a-InGaZnO4, Zn atom (neighbours O at 1.96, 1.96 and 1.99 Å; H at 1.60 Å; nearest metal Ga at 2.91 Å; 1.6 Å from the defect) at an O vacancy holding two H (charge 0; as two H on metals; the missing O was bonded to 3 In and 1 Zn; nearest metals Zn at 1.9 Å, In at 2.2 Å, In at 2.2 Å, In at 2.3 Å and Zn at 3.0 Å) by r²SCAN (remark: such values missed their lab check; a learned potential made the glass) => quadrupole coupling C_Q of ⁶⁷Zn -12.7 MHz, field-gradient asymmetry η 0.62